Task: estimate the HSE result for VMo₄Ge₃(101) (I4/mcm) (10.9 Å film).
Answer: calculated band gap 0.0 eV

Task: estimate the r²SCAN result for Ta₇Mo(11-20) (R-3m) (6.9 Å film).
Answer: calculated band gap 0.0 eV

Q: What does HSE give for the (10-11) surface of Pt (P63/mmc) (8.6 Å film)?
A: The calculated band gap is 0.0 eV.
In the lab, bulk Pt (Fm-3m) shows a band gap of 0 eV (a metal, no gap).

Q: What does r²SCAN+rVV10 give for CrCuAl(001) (P4/nmm) (8.4 Å film)?
A: The calculated band gap is 0.0 eV.

Q: What does DFT-LDA give for In₆P₂As₃Sb(110) (P2/m) (6.9 Å film)?
A: The calculated band gap is 0.0 eV.

Task: estimate the HSE result for Y₂PtAg (P4/mmm).
Answer: calculated band gap 0.0 eV

Task: estimate the HSE result for the (010) surface of Sc2V2O7 (C2/m) (4.4 Å film) (remark: doubtful: the cells may differ in a second way, such as a distortion that only some of them made, so their differences needn't come from the stated change).
Answer: calculated band gap 2.2 eV

Task: estimate the HSE result for the (010) surface of NaBi2NbO6 (P21/c) (6.0 Å film).
Answer: calculated band gap 4.0 eV

Q: What does HSE give for TiMnGaC (P63mc)?
A: The calculated band gap is 0.0 eV.

Task: estimate the HSE result for CaLaPd₂As₂(11-20) (P-3m1) (4.3 Å film).
Answer: calculated band gap 0.0 eV

Q: What does GGA-PBEsol give for YAP (YAlO₃)?
A: The calculated band gap is 5.7 eV.

Q: What does GW (G₀W₀@r²SCAN) give for CuZnHgBSe₄ (C2)?
A: The calculated band gap is 0.8 eV.

Task: estimate the OFR2 result for MnCoFe₂Pt₄Pd₂Ni₂ (Pm).
Answer: calculated band gap 0.0 eV

Q: What does HISS give for a (100) slab of Ti₂Al₃ (about 8 Å thick ({110} on the underlying cubic axes), with Ge for the outermost Al)?
A: The calculated band gap is 0.0 eV.

Q: What does r²SCAN give for Ni₂AgCuIn₂(11-20) (P3m1) (4.3 Å film)?
A: The calculated band gap is 0.0 eV.

Q: What does HSE give for BaTiNiAs₂ (I-4m2)?
A: The calculated band gap is 0.4 eV.